DFT results

Q: What does PBEsol+D3 give for the (100) surface of MgCd2S2Se (Imm2) (4.1 Å film)?
A: The E$_{vac}$ − E$_{VBM}$ is 6.10 eV.

Task: estimate the r2SCAN result for Mo3VS5Se3 (P3m1).
Answer: mean density of states in a window of roughly ±0.4 eV centred on E$_F$ 0.102 states/eV per atom, spin polarization near E$_F$ -46.19 % and highest spin magnetic moment among all atomic sites 0.952 Bohr magnetons